DFT results

GeSnS2Se2, 2D slab, +2.4% in-plane biaxial strain | PBEsol | electron effective mass m* 0.33 m0
B5NP4 (space group #8) | PBE+D3(BJ) | electron effective mass m* 0.38 m0
AgRbI2 (space group #164) | r2SCAN | electron effective mass m* 0.26 m0
TiZrHf2O8 (space group #6), under biaxial strain of +4.5% in the (010) plane | PBE (remark: doubtful) | electron effective mass m* 4.62 m0
TiSiC2 (space group #156), ordered P3m1 structure with 38% unlike-atom pairs | r2SCAN | electron effective mass m* 1.08 m0
cubic PbZrO3 (space group Pm-3m) | PBE | electron effective mass m* 0.28 m0
calomel (mercury monochloride), under biaxial strain of +2% in the (100) plane | r2SCAN | electron effective mass m* 0.76 m0
Pb2ZrTiO6 (space group P4mm), -1% biaxial strain in the (100) plane | PBEsol (remark: doubtful) | electron effective mass m* 0.51 m0
Ba2BiTaO6 (space group R-3) | r2SCAN | electron effective mass m* 0.51 m0
PbSnO3 (space group P4mm), on the lattice of PbTiO3 | rev-vdW-DF2 | electron effective mass m* 0.31 m0
In2Ga6Se5S3 (space group P3m1) | r2SCAN+D3(BJ) | electron effective mass m* 0.17 m0
marcasite ruthenium diphosphide | PBE | electron effective mass m* 0.71 m0
Pb2CsCl5 (space group #140) | PBEsol+D3 (remark: doubtful) | electron effective mass m* 0.56 m0
GeSSe (space group #156) | r2SCAN+D3(BJ)-ATM | electron effective mass m* 0.39 m0
SnTiBa4O8 (space group #12) | WC (remark: doubtful) | electron effective mass m* 2.08 m0
Y2GeSiO7 (space group Cm), +1% biaxial strain in the (010) plane | r2SCAN | electron effective mass m* 0.48 m0
ZrHfGe2O8 (space group #119) | r2SCAN | electron effective mass m* 0.54 m0
Pb2Cs2Br3I3 (space group #47), at 1 gigapascals | PBEsol | electron effective mass m* 0.14 m0
Al2CS (space group #156) | PBEsol | electron effective mass m* 0.37 m0
Mo3WSe4Te4 (space group #44), under biaxial strain of +1.5% in the (010) plane | rVV10 | electron effective mass m* 0.63 m0
ordered In0.75Ga0.25Se, 2D slab, +4.8% in-plane uniaxial strain perpendicular to the shortest lattice vector | MS2 | electron effective mass m* 0.18 m0
SnGeSi2O8 (space group #6) | PBEsol | electron effective mass m* 0.30 m0
ReW2NbS8 (space group #25), +0.8% uniaxial deformation along [001] | PBEsol (remark: doubtful) | electron effective mass m* 0.68 m0
Sn3GeSi2N8 (space group #6), under biaxial strain of -2.4% in the (001) plane | PBEsol | electron effective mass m* 0.24 m0
Pb3HgCdSe5 (space group #44) | PBE (remark: doubtful) | electron effective mass m* 0.50 m0
GeHf2O6 (space group #5), under biaxial strain of +1.2% in the (100) plane | PBE | electron effective mass m* 0.64 m0
In4GeO8 (space group #12) | PBEsol | electron effective mass m* 0.20 m0
ordered GeS0.5Te0.5 (space group #8), under biaxial strain of +1% in the (001) plane | PBE | electron effective mass m* 0.20 m0
K2NaAlF6 (space group Fm-3m), +1.5% biaxial strain in the (111) plane, other dimensions held | PBE+D3 | electron effective mass m* 0.54 m0
SnCaO2 (space group #99) | rev-vdW-DF2 | electron effective mass m* 0.38 m0
Na2Li2SSe (space group R3m) | LDA | electron effective mass m* 0.30 m0
otavite (cadmium(II) carbonate) | PBE | electron effective mass m* 0.56 m0